Calculated properties

Within HSE06 hybrid DFT, Ta substituting for Sn (site 2 of 2) in Ba4Sn3O10 (I4/mmm) (1 in 6) is found to have a substitutional energy of -3.6 eV.
Within r2SCAN+D3(BJ)-ATM+SOC, Cl substituting for At in Ca2AgO6At (R3) (1 in 4) (remark: doubtful: it includes the strain energy of another functional's geometry) is found to have a substitutional energy of 4.0 eV.
A calcium substitutional on tantalum (Ca(Ta)) in L12 Co₃Ta (Pm3̄m, cubic) (1 out of 8) was studied in HSE06 hybrid DFT, where its substitutional energy equals 3.8 eV.
Within r2SCAN+SOC, Sb substituting for Sn in HfTaSn2S8 (C2/m) (1 in 4) (remark: doubtful: it includes the strain energy of another functional's geometry) is found to have a substitutional energy of 1.2 eV.